We ran DFT-PBEsol on an ordered alloy with Be on 1 of 16 Si sites in Si (Fd-3m) (neutral Si15Be cell of symmetry F-43m, in tension along [111], other stresses relaxed) and found that its true tensile stress (at 1% tensile strain) is 1.27 GPa, its true tensile stress (at 2.5% tensile strain) is 2.92 GPa, its true tensile stress (at 5% tensile strain) is 5.55 GPa, its true tensile stress (at 7.5% tensile strain) is 8.77 GPa, its true tensile stress (at 10% tensile strain) is 12.2 GPa and its true tensile stress (at 12.5% tensile strain) is 15.2 GPa.